First-principles data

compound, symmetry, system, theory, remark, result
clean m-HfO2(001), -, "surface O atom (bonded to 2 Hf, and to C of the adsorbate; level with the adsorbate-free surface's top heavy atom) beside intact adsorbed hexafluorobutadiene, at a coverage of 0.95/nm²", r²SCAN on r²SCAN+rVV10 geometries, "the surface is metastable, as it has a lower form; at best metastable, as a reacted form is lower; a bond of the surface opens", ground-state Bader charge of O -1.30 e; Bader charge of O with the core hole (hole charge included) -0.76 e
bixbyite indium oxide, -, "complex of a Zn atom occupying an In lattice site and a Zr atom occupying an In lattice site, defect charge 0, sites: In (6 × O at 2.18 Å) and In (6 × O at 2.13–2.23 Å)", r²SCAN, -, "Q_O (Bader, single atom at r = 3.5 Å from the defect centre) -1.28 e; Q_O (Bader, single atom at r = 3.6 Å from the defect centre) -1.28 e; Q_O (Bader, single atom at r = 3.7 Å from the defect centre) -1.33 e; average Bader charge of 2 In atoms 4.3 Å from the defect center 1.93 e; Q_In (Bader, single atom at r = 4.9 Å from the defect centre) 1.93 e"
hydroxylated hexagonal La2O3(0001) with a surface OH concentration of 10.0 × 10¹⁴ cm⁻², -, "surface O atom (bonded to 2 La, and to Zr of the adsorbate; 0.2 Å below the adsorbate-free surface's top heavy atom) beside the adsorbed product of the step O-H* + Zr(NEtMe)4 → O-Zr(NEtMe)3* + HNEtMe, at a coverage of 0.83/nm²", r²SCAN on r²SCAN+rVV10 geometries, "one of several forms of this termination; the surface is metastable, as it has a lower form; the product may have lower forms", ground-state Bader charge of O -1.30 e
single O atom inserted into amorphous W50Si20N30, -, "in one cell, at the most stable site, with nearby atoms Si 1.65, W 2.00, W 2.15 Å away", r²SCAN, a learned potential made the glass, QTAIM charge on O -1.43 e; estimated partial volume per O atom 11.8 Å3; maximum host-atom displacement (W atom) 0.56 angstrom
rutile TiO2, P42/mnm, "Rh on Ti's site, charge -1", r²SCAN, -, "average Bader charge of 6 O atoms 2.0 Å from the defect center -1.07 e; average Bader charge of 2 Ti atoms 2.9 Å from the defect center 2.33 e; average Bader charge of 4 O atoms 3.5 Å from the defect center -1.17 e; Q_O (Bader, single atom at r = 3.6 Å from the defect centre) -1.17 e; average Bader charge of 2 Ti atoms 3.6 Å from the defect center 2.33 e"
"hydroxylated wurtzite ZnO(10-10), with 3.0 terminal OH, 3.0 bridging OH and 3.0 H2O per nm²", -, "surface O atom (bonded to Mo of the adsorbate; accepting an H bond from O; 2.0 Å above the adsorbate-free surface's top heavy atom) beside reacted MoF6 (turned into F6MoO (with O from the slab, on Zn)), coverage 0.75 per nm²", r²SCAN on r²SCAN+rVV10 geometries, other products may be lower, ground-state Bader charge of O -0.78 e
hafnon (hafnium silicate), -, "complex of a Hf vacancy and the H interstitial, charge -1, atom: O with 1 O at 1.49 Å, 1 Si at 1.71 Å and 1 Hf at 2.36 Å, 2.3 Å from the defect", r²SCAN, -, ground-state Bader charge of O -0.85 e; Δq_Bader(O) relative to the pristine bulk 0.63 e
beta-gallium oxide, #12, "complex of a Ca atom occupying a Ga lattice site and the Ga self-interstitial, q = +2, 4-fold and 6-fold coordinated Ga sites, host Ga–O bond lengths 1.84–1.87 Å and 1.94–2.07 Å, respectively", r²SCAN, -, "Q_O (Bader, single atom at r = 0.9 Å from the defect centre) -1.32 e; Q_Ga (Bader, single atom at r = 1.1 Å from the defect centre) 1.84 e; Q_Ga (Bader, single atom at r = 2.0 Å from the defect centre) 1.94 e; average Bader charge of 3 O atoms 2.4 Å from the defect center -1.30 e; average Bader charge of 2 O atoms 2.7 Å from the defect center -1.29 e; average Bader charge of 3 O atoms 3.3 Å from the defect center -1.32 e"
rhombohedral lanthanum aluminate, #167, "complex of a Sr atom occupying a La lattice site and a Sr atom occupying a La lattice site, net charge 0 e", r²SCAN, -, "Q_O (Bader, single atom at r = 5.6 Å from the defect centre) -1.56 e; Q_O (Bader, single atom at r = 6.4 Å from the defect centre) -1.57 e"
ordered Hf0.5Zr0.5O2, #7, "complex of a N atom occupying an O lattice site and an Y atom occupying a Zr lattice site, ferroelectric orthorhombic phase with alternating (001) planes of Hf and Zr, q = 0, at the O site neighboring 2 Hf at 2.04–2.13 Å and 1 Zr at 2.17 Å", r²SCAN, -, "average Bader charge of 2 O atoms 2.3 Å from the defect center -1.33 e; Q_O (Bader, single atom at r = 2.4 Å from the defect centre) -0.94 e; Q_O (Bader, single atom at r = 2.5 Å from the defect centre) -1.33 e; Q_O (Bader, single atom at r = 2.6 Å from the defect centre) -1.35 e; Q_Hf (Bader, single atom at r = 2.6 Å from the defect centre) 2.58 e; Q_O (Bader, single atom at r = 2.7 Å from the defect centre) -1.34 e"
α-cristobalite SiO2(101) with 4.9 single silanols per nm², -, "surface O atom (bonded to Si, and to V of the adsorbate; 0.1 Å above the adsorbate-free surface's top heavy atom) beside the adsorbed product of the step O-VOCl2* + NH3 → O-VOCl(NH2)* + HCl (earlier: VOCl3 binds at O-H and loses Cl as HCl), coverage 0.61 per nm²", r²SCAN on r²SCAN+rVV10 geometries, the product may have lower forms, ground-state Bader charge of O -1.30 e; Bader charge of O with the core hole (hole charge included) -0.79 e
amorphous Al2O3 with 7.2 OH per nm², -, "O atom (bonded to C and Ti; one of 2 alike) of intact adsorbed Ti(OiPr)4, coverage 0.45 per nm²", r²SCAN on r²SCAN+rVV10 geometries, "one small patch, and a learned potential made the glass; the surface is metastable, as it has a lower form; a bond of the surface opens", ground-state Bader charge of O -1.11 e; Bader charge of O with the core hole (hole charge included) -0.69 e; adsorbate's uptake of Bader electrons in response to core ionisation (overstates the charge transfer) 0.16